1. Ag2SiS3 (P21/c): time-dependent r²SCAN main peak of electron energy loss by TDDFT 19.0 eV
2. CuS2 (Pa-3): time-dependent r²SCAN main peak of electron energy loss by TDDFT 21.8 eV